DFT results

| Compound | Theory | Co-projected ⟨ω_ph⟩ [cm^-1] | V-projected ⟨ω_ph⟩ [cm^-1] | Ga-projected ⟨ω_ph⟩ [cm^-1] |
|---|---|---|---|---|
| Heusler Co₂VGa | r²SCAN | 206 | 242 | 201 |